First-principles data

DFT (PBEsol) run on Mn2IrCo2NiGa2 (space group P-4m2), Fe substituting for Co (site 1 of 2), 1 in 8 finished: energy of substitution = 0.30 eV
PET-MAD-S 1.6 (machine-learned potential) run on As3 Ba2 Pd3 (space group No. 71), Ca substitutional on Ba (next to 8 As and 6 Pd), 1 in 8 finished: energy of substitution = 0.30 eV
HSE06 hybrid DFT run on F5 Pd2 (space group No. 2), O substitutional on F (site 2 of 3), 1 in 20 (remark: doubtful: it includes the strain energy of another functional's geometry) finished: energy of substitution = 1.67 eV
r2SCAN meta-GGA run on F3 K3 O3 W1 (space group No. 146), Ba substitutional on K (site 2 of 3), 1 in 12 (remark: doubtful) finished: energy of substitution = -0.18 eV
MACE-MPA-0 (machine-learned potential) run on Ag1 Cu1 In8 Ni2 (space group No. 89), Fe substitutional on Ni (site 2 of 2), 1 in 4 finished: energy of substitution = 0.92 eV
r2SCAN meta-GGA run on α-PbO2 (space group No. 60), Al substitutional on Pb, 1 in 8 finished: energy of substitution = -3.47 eV
HSE06 hybrid DFT run on Nb2 Si6 Ti1 (space group No. 21), As substitutional on Si (next to 4 Nb, 9 Si and 1 Ti), 1 in 24 finished: energy of substitution = 0.12 eV
r2SCAN+rVV10 run on chalcopyrite CuGaSe2, Hf substitutional on Cu, 1 in 8 finished: energy of substitution = 1.85 eV
DFT (PBEsol) run on Cd5 Hg1 S3 Se3 (space group No. 156), Mn substitutional on Cd (site 1 of 5), 1 in 15 finished: energy of substitution = 0.52 eV
TM run on Mg3RuPd2Sn3 (space group P-62m), Ga substituting for Sn, 1 in 9 (remark: doubtful: it includes the strain energy of another functional's geometry) finished: energy of substitution = 0.13 eV
HSE06 hybrid DFT run on Al2 Nb1 Rh1 Ru2 (space group No. 99), Ni substitutional on Ru (8-fold site), 1 in 8 finished: energy of substitution = 0.61 eV
r2SCAN+D3(BJ)-ATM run on Hf1 S4 Ti1, Ta substitutional on Hf in a sheet, 1 in 6 (remark: doubtful) finished: energy of substitution = 1.80 eV
MACE-MPA-0 (machine-learned potential) run on Ag2 In2 S6 Si1 (space group No. 9), Al substitutional on Si, 1 in 4 finished: energy of substitution = -0.26 eV
DFT-LDA run on Li2BaCd2Ge2 (space group R-3m), Ga substituting for Ge, 1 in 8 (remark: doubtful: it includes the strain energy of another functional's geometry) finished: energy of substitution = 0.53 eV
r2SCAN+rVV10 run on ScHfIr2 (space group P4/mmm), Fe substituting for Ir, 1 in 16 finished: energy of substitution = 1.83 eV
DFT (PBEsol) run on Li1 O2 Rb1 Zn1 (space group No. 12), Au substitutional on Zn, 1 in 6 finished: energy of substitution = 3.76 eV